Simulation summary

ZnGaInO₄ [P2/m, No. 10], substitutional P on the O site, cation-ordered structure, O site coordinated by 3 In + 1 Zn, average distance 2.12 Å, total magnetic moment 0 μB for q = +7 and 1 μB for q = +6, metastable configuration for q = +7
functional: HISS
remark: it has rearranged away from the named sites; one charge is never the lowest (negative U); an unsure charge correction; one vibration describes it poorly; from an extrapolated curve; such barriers missed their lab check, and real ones can be far lower
Marcus electron-capture barrier, q = +7: 0.23 eV
nonradiative hole capture barrier in the Marcus approximation, charge state +6 before capture: 0.02 eV

GaN (wurtzite), Yb content 8.33% of cation sites, stress-free, one Ga₄₄Yb₄N₄₈ SQS, most favourable unconstrained ferroelectric reversal path identified in a cell of 48 f.u.
functional: r2SCAN+rVV10
remark: 4f levels left out
V‡ per cation site: 23.98 Å3
axial ratio c/a at the transition state: 1.633
calculated bandgap energy (at the transition state): 2.17 eV

the reaction N2* → 2 N* on Mo(110) precovered with 10.7 O per nm², 1.12 nm² cell
functional: harmonic transition-state theory on RPBE//rev-vdW-DF2
remark: the layer rearranges into a higher form than its reference, and a lower one may exist; the layer has a lower arrangement that the search missed; the barrier may be far too high, as the path may not begin at the reactant's lowest pose
base-10 logarithm of the per-site reverse rate constant in s⁻¹ at 300 °C and unit coverages: -17.7

COOH* → CO₂* + H* on Ru(101̄5)
functional: harmonic transition-state theory on r2SCAN+rVV10//rev-vdW-DF2
remark: the same calculation in rev-vdW-DF2 missed its lab check on barriers
base-10 logarithm of the forward reaction rate constant in s⁻¹ at 200 °C: 7.2
base-10 logarithm of the forward reaction rate constant in s⁻¹ at 300 °C: 8.2
base-10 logarithm of the forward reaction rate constant in s⁻¹ at 400 °C: 9.0
base-10 logarithm of the per-site reverse rate constant in s⁻¹ at 300 °C and unit coverages: 0.6

Si(001)-(2×1) surface terminated with hydrogen except at the reaction site, band of the antisymmetric deformation of CH3 bonded to Ge (2 modes per cell) at the reacting site after the step SiH3CH3(g) → SiH3* + CH3* (at the two atoms of one dimer (bare Ge and bare Ge)), A_cell = 2.4 nm²
functional: GGA-PBEsol
remark: the product may have lower forms
mean harmonic wavenumber weighted by IR intensity: 1377 cm^-1

Si₅₂N₅₆H₁₆ model of Si-rich a-SiN:H with 13% hydrogen content, reaction Si-N + H2 → Si-H + H-N of one molecule with one Si-N bond, avg. over 3 typical bond sites
functional: PBE0-D3(BJ) on r2SCAN+rVV10 geometries
remark: barely checked against measurements; the glass is a bond-switching model; probably about 0.2 eV too low, to judge by coupled cluster on molecules; at some sites the attacked bond doesn't fully break; at some sites a higher saddle may lie on the way
barrier height ΔE‡ relative to the infinitely separated molecule and glass: 2.39 eV
barrier to reaction from the molecule's energetically most favourable state beside the bond: 2.34 eV

the aqueous cleavage of the Si-N bond of Si(SiH3)2(NH2)-NHSiH3 (a cluster model of silicon-rich nitride) by acid hydrolysis with H3O⁺, 3 further explicit waters, etchant at 1 mol/L, associative path
functional: ωB97M-V/SMD//B3LYP-D4
remark: this method missed its lab check
G_rel of the reactant complex (RC) at 25 °C, with the infinitely separated reactants set to zero: -7.7 kJ mol⁻¹
Gibbs free energy of the first transition state (Si-O bond formation and H transfer) relative to the separated reactants at 25 °C: 12.4 kJ mol⁻¹
relative Gibbs energy of intermediate 1 (adduct, 25 °C, separated reactants = 0): 10.6 kJ mol⁻¹
free energy of the second transition state (2 hydrogen transfers) with respect to the isolated reactants at 25 °C: 23.5 kJ mol⁻¹
free energy of intermediate 2 (an adduct) with respect to the isolated reactants at 25 °C: -27.3 kJ mol⁻¹
Gibbs free energy of the product complex relative to the separated reactants at 25 °C: -17.8 kJ mol⁻¹

quartz (SiO₂) [P3₂21, No. 154], pair made of substitutional Al on the Si site and substitutional C on the Si site, charge +1, spin 1, about C1 symmetry, nucleus: Al with 4 O at 1.68 to 1.81 Å, part of the defect, 3.56 Å from the atom with the most spin
functional: r2SCAN on HSE06 geometries
remark: the isotropic part lacks core polarization
²⁷Al Fermi contact coupling A_iso: -13.7 MHz
²⁷Al anisotropic hyperfine constant b (A∥ = a + 2b): -0.24 MHz

gas-phase dissociative ionization e⁻ + GaH3(NHMe2) → GaH2(NHMe2)⁺ + H + 2 e⁻
functional: ωB97M-V//ωB97X-D3(BJ)
remark: not checked against measurements
0 K thermochemical threshold energy: 8.90 eV

bare alpha-Al₂O₃ (0001), C atom (in C4H10Ga; bonded to 3 H and C; C-C 1.54 Å) of reacted GaEt3 (split into C4H10Ga (on Al and O) and C2H5 (on Al)), θ = 0.73 nm⁻²
functional: r2SCAN ΔSCF on r2SCAN+rVV10 geometries
remark: its lab check passed, but had no case like this; other products may be lower
binding energy E_b of the carbon 1s level with respect to the vacuum level of the surface without adsorbates (calibrated to one measured line): 290.00 eV

amorphous HfO₂ with 6.7 OH per 100 Å² of surface, reaction C3H9OSi* + H2O → C3H10OSi + OH* at a full inhibitor layer of chlorotrimethylsilane (bound by SiMe3Cl + H* → SiC3H9* + HCl; 2.5 per nm²), slab cell with a surface area of 1.19 nm²
functional: HSE06-D3(BJ)//r2SCAN+rVV10
remark: r2SCAN+rVV10 missed its lab check on layers' densities and losses; one patch of a glass that a learned potential made
activation barrier relative to the adsorbed state: 1.09 eV
transition-state energy relative to the separated reactants: 0.20 eV
reaction energy from the separated reactants to the adsorbed products: -0.12 eV
ΔE_rxn (separated reactants → separated products): 0.62 eV
energy cost of desorbing the volatile by-product: 0.74 eV

aqueous H₂O₂ oxidation of the Si-C bond in a SiF₃-CH₃ cluster representing low-k SiCOH, 1 M etchant, +3 explicit H2O, multi-step oxidation
functional: ωB97M-V/SMD//B3LYP-D4
remark: this method missed its lab check
electronic energy of the reactant complex relative to the isolated reactants: -18.2 kJ mol⁻¹
electronic energy of the first transition structure (Si–O formation accompanied by H transfer) measured from the reactants at infinite separation: 0.2 kJ mol⁻¹
electronic energy of the intermediate adduct with respect to the isolated reactants: 1.2 kJ mol⁻¹
E_el(product complex) − E_el(separated reactants): -370.9 kJ mol⁻¹

cubic Y₂O₃ [Ia3̄, No. 206], Au in an interstitial position
functional: r²SCAN
Au–O nearest-neighbour bond length for charge +4: 2.06 angstrom
Au–O nearest-neighbour bond length for charge +1: 2.02 angstrom

a single Ru adatom on Mg(0001)
functional: r2SCAN+rVV10
remark: the adatom is metastable, as it's lower once it enters or rearranges the surface; functionals disagree on its spin
energy change on exchange with a surface atom: -2.649 eV

β-Si₃N₄(0001) surface terminated with 6.0 NH₂ and 6.0 NH per nm², band of the bend of NH bonded to two Si (mixed with the umbrella of CH3 bonded to Si; one mode per cell) at the reacting site after the step N-H* + SiMe3(NMe2) → N-SiMe2(NMe2)* + CH4, A_cell = 1.5 nm²
functional: GGA-PBEsol
remark: such values missed their lab check in r2SCAN+rVV10; the product may have lower forms
harmonic vibrational wavenumber ν̃: 1217 cm^-1

SiCl₃CH₃* → SiCl₂CH₃* + Cl* on Ni(111)
functional: optB88-vdW//rev-vdW-DF2
remark: the same calculation in rev-vdW-DF2 missed its lab check
barrier height from the adsorbed reactant to the transition state: 0.46 eV
apparent activation barrier, referenced to the gas-phase reactant: -0.15 eV